First-principles data

low-cristobalite SiO<sub>2</sub>(101) (single-silanol coverage: 4.9 nm⁻²), band of the C-H stretch of CH2 bonded to C and N (the lower in wavenumber of 2 such; one mode per cell) at the reacting site after the step O-H* + SiMe3(NEt2) → O-SiMe2(NEt2)* + CH4, 1.6 nm² cell; PBEsol (remark: not checked against measurements; the product may have lower forms); absolute IR intensity A per cell (E-field perpendicular to the surface): 8.4 km/mol
hydroxylated m-HfO<sub>2</sub>(-111) with 2.3 terminal and 2.3 bridging OH groups per nm², band of the antisymmetric Hf-O stretch of O bonded to two Hf (one mode per cell) at the reacting site before the step (O)2HfCl2* + H2O → (O)2HfCl(OH)* + HCl (earlier: HfCl4 binds at O-H and loses Cl as HCl, then the grafted group loses Cl as HCl to another O-H), 1.3 nm² cell; PBEsol (remark: not checked against measurements; rough, from few k-points); sum of the two in-plane components of the infrared intensity per cell: 410 km/mol
hydroxylated α-Al2O3(0001), with 15.3 bridging OH per nm², band of the O-H stretch of hydrogen-bonded OH bonded to two Al (one mode per cell) at the reacting site before the step O-H* + O-SiMe2(NMe2)* → (O)2SiMe2* + HNMe2 (earlier: SiMe2(NMe2)2 binds at O-H and loses NMe2 as HNMe2), 1.4 nm² cell; rev-vdW-DF2 (remark: not checked against measurements); absolute IR intensity A per cell (E-field perpendicular to the surface): 480 km/mol
hydroxylated hexagonal La2O3(0001), with 10.0 OH per nm², band of the O-H stretch of weakly hydrogen-bonded OH bonded to three La (the higher in wavenumber of 2 such; 2 modes per cell) at the reacting site before the step O-H* + MoO2Cl2 → O-MoO2Cl* + HCl, 1.2 nm² cell; r2SCAN+rVV10 (remark: not checked against measurements; one of several forms of this termination); absolute IR intensity A per cell (E-field perpendicular to the surface): 11 km/mol
β-Si<sub>3</sub>N<sub>4</sub>(0001) with surface densities of 6.0 nm⁻² for NH<sub>2</sub> and 6.0 nm⁻² for NH, band of the symmetric N-H stretch of weakly hydrogen-bonded NH2 bonded to Hf and Si (the higher in wavenumber of 2 such; one mode per cell) at the reacting site after the step N-HfCl2(NH2)* + NH3 → N-HfCl(NH2)2* + HCl (earlier: HfCl4 binds at N-H and loses Cl as HCl, then NH3 replaces the grafted group's Cl with NH2, releasing HCl), 1.5 nm² cell; r2SCAN+rVV10 (remark: not checked against measurements; the product may have lower forms); absolute IR intensity A per cell (E-field perpendicular to the surface): 0.8 km/mol
hydroxylated (10-10) surface of wurtzite ZnO (3.0 terminal OH/nm², 3.0 bridging OH/nm², 3.0 H<sub>2</sub>O/nm²), band of the Zn-O stretch of OH bonded to Zn (4 modes per cell), 1.3 nm² cell; PBEsol (remark: not checked against measurements; rough, from few k-points); sum of the two in-plane components of the infrared intensity per cell: 210 km/mol
bare Ir(111), band of the scissor of CH2 bonded to C and Zn (one mode per cell) at the reacting site after the step ZnEt2 → ZnEt* + Et*, 1.0 nm² cell; r2SCAN+rVV10 (remark: not checked against measurements; noisy force constants; the product may have lower forms); absolute IR intensity A per cell (E-field perpendicular to the surface): 0.5 km/mol
Ge(111):H with one H on every atop site, band of the rock of CH3 bonded to Si (the highest in wavenumber of 3 such; 3 modes per cell) at the reacting site after the step Ge-H* + SiMe3(NMe2) → Ge-SiMe3* + HNMe2, 1.2 nm² cell; rev-vdW-DF2 (remark: not checked against measurements; the product may have lower forms); absolute IR intensity A per cell (E-field perpendicular to the surface): 70 km/mol
GaAs(110) with all Ga on-top sites singly occupied by OH and all As on-top sites by H, band of the rock of CH3 bonded to Si (mixed with the antisymmetric Si-C stretch of CH3 bonded to Si; the 2nd highest in wavenumber of 3 such; 2 modes per cell) at the reacting site after the step O-H* + SiMe3(NMe2) → O-SiMe3* + HNMe2, 1.4 nm² cell; rev-vdW-DF2 (remark: not checked against measurements; the product may have lower forms); absolute IR intensity A per cell (E-field perpendicular to the surface): 0.1 km/mol
bare rutile-type SnO<sub>2</sub>(110), band of the Hf-Cl stretch of Cl bonded to Hf (one mode per cell) at the reacting site after the step HfCl4 → HfCl3* + Cl*, 1.3 nm² cell; r2SCAN+rVV10 (remark: not checked against measurements; the product may have lower forms); absolute IR intensity A per cell (E-field perpendicular to the surface): 33 km/mol
otherwise H-covered Si(110), band of the bend of GeH bonded to Ge and two Si (2 modes per cell) at the reacting site after the step SiH2Cl2(g) → SiHCl2* + H* (at two bonded surface atoms (bare Ge and bare Ge)), 1.3 nm² cell; rev-vdW-DF2 (remark: not checked against measurements; the product may have lower forms); absolute IR intensity A per cell (E-field perpendicular to the surface): 0.9 km/mol
clean (111) surface of copper, band of the antisymmetric C-H stretch of CH3 bonded to Si (6 modes per cell) at the reacting site after the step SiMe3(NMe2) → SiMe3* + NMe2*, 0.9 nm² cell; rev-vdW-DF2 (remark: not checked against measurements; the product may have lower forms); absolute IR intensity A per cell (E-field perpendicular to the surface): 15 km/mol
bare GaN(10-10), band of the antisymmetric N-C stretch of CH3 bonded to N (one mode per cell) at the reacting site after the step SiMe3(NMe2) → SiMe3* + NMe2*, 1.0 nm² cell; PBEsol (remark: not checked against measurements; the product may have lower forms; rough, from few k-points); sum of the two in-plane components of the infrared intensity per cell: 110 km/mol
clean (0001) surface of ruthenium, band of the umbrella of CH3 bonded to Al (one mode per cell) at the reacting site before the step AlMe2* → AlMe* + Me* (earlier: AlMe3 monomer dissociates at its bond to Me), 1.0 nm² cell; r2SCAN+rVV10 (remark: not checked against measurements; one Me had left the Al atom beforehand, which the equation doesn't show; other bonds also changed, which the equation doesn't show); absolute IR intensity A per cell (E-field perpendicular to the surface): 10 km/mol
amorphous InGaZnO4 with 6.9 OH per nm², band of the rock of CH3 bonded to Si (the lower in wavenumber of 2 such; one mode per cell) at the reacting site after the step O-H* + O-SiMe2(NMe2)* → (O)2SiMe2* + HNMe2 (earlier: SiMe2(NMe2)2 binds at O-H and loses NMe2 as HNMe2), 1.2 nm² cell; PBEsol (remark: not checked against measurements; one small patch, and a learned potential made the glass; the product may have lower forms; rough, from few k-points); sum of the two in-plane components of the infrared intensity per cell: 1.3 km/mol
hydroxyl-covered monoclinic ZrO<sub>2</sub>(001) with 7.5 bridged OH groups per nm², band of the bend of OH bonded to two Zr (mixed with the rock of CH3 bonded to Si; the lower in wavenumber of 2 such; 3 modes per cell) at the reacting site after the step O-H* + SiMe3(NMe2) → O-SiMe3* + HNMe2, 1.1 nm² cell; rev-vdW-DF2 (remark: not checked against measurements; the product may have lower forms; less sure, as it couples to atoms that were held); absolute IR intensity A per cell (E-field perpendicular to the surface): 20 km/mol
TiN(111) terminated by a full monolayer of NH on the next-layer N sites, band of the Mo-N stretch of N bonded to Mo and three Ti (mixed with the symmetric Ti-N stretch of N bonded to Mo and three Ti; one mode per cell) at the reacting site after the step N-H* + MoO2Cl2 → N-MoO2Cl* + HCl, 0.9 nm² cell; rev-vdW-DF2 (remark: not checked against measurements; an idealized termination; the product may have lower forms); absolute IR intensity A per cell (E-field perpendicular to the surface): 76 km/mol